Calculated properties

β-Ga<sub>2</sub>O<sub>3</sub>/β-Al<sub>1.25</sub>Ga<sub>0.75</sub>O<sub>3</sub> heterojunction on β-Al<sub>1.25</sub>Ga<sub>0.75</sub>O<sub>3</sub>(010) | a dielectric-dependent hybrid + SOC | CBM of β-Al<sub>1.25</sub>Ga<sub>0.75</sub>O<sub>3</sub> relative to β-Ga<sub>2</sub>O<sub>3</sub>: 1.41 eV | calculated bandgap of β-Ga<sub>2</sub>O<sub>3</sub>: 5.26 eV | calculated bandgap of β-Al<sub>1.25</sub>Ga<sub>0.75</sub>O<sub>3</sub>: 6.74 eV
GaAs<sub>0.5</sub>Sb<sub>0.5</sub>/InP heterojunction on InP(001) | HSE06 + SOC | CBM of InP relative to GaAs<sub>0.5</sub>Sb<sub>0.5</sub>: -0.154 eV | VBM of GaAs<sub>0.5</sub>Sb<sub>0.5</sub> relative to InP: 0.797 eV | calculated bandgap of GaAs<sub>0.5</sub>Sb<sub>0.5</sub>: 0.741 eV | calculated bandgap of InP: 1.38 eV; vs observed: the interface of GaAs0.5Sb0.5 with InP: valence band offset = 0.62 eV (GaAs0.5Sb0.5's edge is the higher, approximate, type-II alignment)
In<sub>0.3125</sub>Ga<sub>0.6875</sub>As/In<sub>0.25</sub>Al<sub>0.75</sub>As<sub>0.125</sub>P<sub>0.875</sub> heterojunction on In<sub>0.25</sub>Ga<sub>0.75</sub>As(001) | HSE06 + SOC | CBM of In<sub>0.25</sub>Al<sub>0.75</sub>As<sub>0.125</sub>P<sub>0.875</sub> relative to In<sub>0.3125</sub>Ga<sub>0.6875</sub>As: 0.340 eV | VBM of In<sub>0.3125</sub>Ga<sub>0.6875</sub>As relative to In<sub>0.25</sub>Al<sub>0.75</sub>As<sub>0.125</sub>P<sub>0.875</sub>: 0.674 eV | calculated bandgap of In<sub>0.3125</sub>Ga<sub>0.6875</sub>As: 0.809 eV | calculated bandgap of In<sub>0.25</sub>Al<sub>0.75</sub>As<sub>0.125</sub>P<sub>0.875</sub>: 1.82 eV
CdSe/Zn<sub>0.3125</sub>Mg<sub>0.6875</sub>Te heterojunction on ZnTe(001) | HSE06 + SOC | CBM of Zn<sub>0.3125</sub>Mg<sub>0.6875</sub>Te relative to CdSe: 1.62 eV | VBM of CdSe relative to Zn<sub>0.3125</sub>Mg<sub>0.6875</sub>Te: -0.384 eV | calculated bandgap of CdSe: 1.38 eV | calculated bandgap of Zn<sub>0.3125</sub>Mg<sub>0.6875</sub>Te: 2.62 eV